LuMoN3 (No. 15) was studied in HSE06, where its calculated energy band gap equals 2.71 eV.

Within r2SCAN, the ZrCoGa2Al3(112) surface (No. 65) (without spin polarization) is found to have an electron work function of 4.12 eV.

LiPt4Cu7 (P2/m) was studied in r2SCAN, where its net magnetic moment μ equals 0.00 Bohr magnetons per atom.

MgSc8In22TcS48 (No. 146) was studied in r2SCAN (remark: the magnetic order is undecided), where its largest atomic magnetic moment equals 1.98 μ_B, its magnetization equals 0.02 T and its ferromagnetic stabilization energy relative to the lowest competing magnetic order equals 0.0 meV per magnetic atom.

CaMgBi (No. 139) was studied in r²SCAN+rVV10, where its mass per unit volume equals 5.43 g/cm^3, its signed distance to the hull of all other phases (positive above) equals 22 meV per atom, its cohesive energy equals 2.92 eV atom⁻¹ and its DOS at the Fermi level equals 0.19 per eV per atom.

Within r²SCAN, against HSE06's band edges, the hydrogen interstitial in Mg3ZnS4 (No. 215) is found to have a donor energy level below the bottom of the conduction band of 1.62 eV, an ionisation energy of the defect's deepest level with respect to the closer band edge of 1.62 eV, an acceptor transition level relative to the valence band maximum of 2.48 eV and a formation energy of H_i⁺ at the VBM of -0.34 eV.

Within revTPSS, Fe4ZnAl3 (I4/mmm) is found to have a formation energy per atom of -0.16 eV atom⁻¹.

K2Gd4MgHf2O12 (C2/c) was studied in r2SCAN (remark: the magnetic order is undecided), where its largest atomic magnetic moment equals 6.82 μ_B, its magnetization equals 0.00 T and its ferromagnetic stabilization energy relative to the lowest competing magnetic order equals -2 meV per magnetic atom.

Within r²SCAN+U, at the excited state's structure, Li2SrSiO4 (P3121) is found to have a Ce³⁺ 5d level depth below the CBM of 1.36 eV.

Within r²SCAN+rVV10, the FeB-type thorium monosilicide(102) surface is found to have an electron work function of 3.57 eV.

Within r2SCAN, Zr6ReZn5 (Cmmm) is found to have a net magnetic moment μ of 0.00 Bohr magnetons per atom.

The (110) surface of TlIn16Se7S16 (Pmm2) was studied in r2SCAN (remark: may be polar), where its specific surface energy equals 0.38 J/m2.

the Zr3Pt4(11-20) surface (No. 148) was studied in r2SCAN, where its specific surface energy equals 1.65 J/m2.

Within r²SCAN+rVV10, a neutral S vacancy in HfZr2S6 (P-31m) is found to have a net magnetic moment of the vacancy supercell relative to the pristine supercell of 0.00 μ_B.

Within r2SCAN, Li3Al2O4 (No. 164) is found to have an area-averaged γ of the equilibrium crystal shape (ECS) of 1.10 J/m2, a fraction of the Wulff shape covered by the predominant {hkl} family of 62 %, a flatness of the Wulff construction of 1.35, an elongation ratio of the Wulff shape of 1, a Wulff shape sphericity Ψ of 0.83 and a formation energy at a particle size of 5 nm of -2.524 eV atom⁻¹.

Within r2SCAN, the Ruddlesden-Popper Sr2HfO4(100) surface is found to have a specific surface energy of 1.04 J/m2.

Within r2SCAN, Mg6Zn5In2Sb2O18F2 (No. 82) is found to have a bulk modulus of 143 GPa.

rutile tin(IV) oxide was studied in r²SCAN+rVV10, where its bulk modulus equals 213 GPa. In the lab, it shows a bulk modulus of 205 GPa.

BiAsO4 (bismuth orthoarsenate) (No. 15) was studied in r2SCAN, where its shear modulus G equals 78 GPa and its elastic modulus equals 199 GPa.

AlV2Se4 (No. 11) was studied in r²SCAN+rVV10 (remark: the magnetic order is undecided), where its largest atomic magnetic moment equals 2.26 μ_B, its magnetization equals 0.16 T, its Fermi-level spin polarization magnitude equals 3 % and its ferromagnetic stabilization energy relative to the lowest competing magnetic order equals -21 meV per magnetic atom.

boric oxide-II was studied in PBE0, where its net magnetic moment μ equals 0.00 Bohr magnetons per atom.

Within r2SCAN, RbAsN2 (No. 64) is found to have a formation energy per atom of 0.01 eV atom⁻¹.

Within optB86b-vdW, Cs2LiAlAs2 (No. 72) is found to have a formation energy per atom of -0.71 eV atom⁻¹.

La5Ga3Ti3O18 (No. 12) (ion: Cu, by: interstitial, directions: 1) was studied in HSE06 (on a learned potential's structures, which DFT didn't relax again where its forces were small, with any size correction from that potential's own relaxations, and in HSE06's lattice) (remark: here with no correction for the supercell's size), where its HSE06 migration barrier of interstitial Cu along the lowest-energy path equals 4.53 eV.